The (110) surface plane of TlSe-type thallium monosulfide (terminated by half a plane of Tl, with S beneath, from the bulk band edges) was studied in r2SCAN+rVV10, where its E_vac − E_VBM equals 4.5 eV. The (001) surface plane of monoclinic AgInGa4Te8 in C2 (terminated by half a plane of Te, with Te and AgGa beneath, from the bulk band edges) was studied in DFT-HSE06, where its E_vac − E_VBM equals 6.0 eV. Within r2SCAN+rVV10, the (011) surface of C12H12BIN8Pb in P-1 (ending in I (out of CNH3I) over H, Pb, C (out of C2H), N, half a plane of H, CH (out of C2H), NH, C, C2N, CNH3 (out of CNH3I) and CH, from the bulk band edges) is found to have an E_vac − E_VBM of 5.4 eV. Within DFT-HSE06, the (001) surface plane of monoclinic zirconium molybdate in C2/m (O-terminated, with Mo beneath, from the bulk band edges) is found to have an E_vac − E_VBM of 9.8 eV.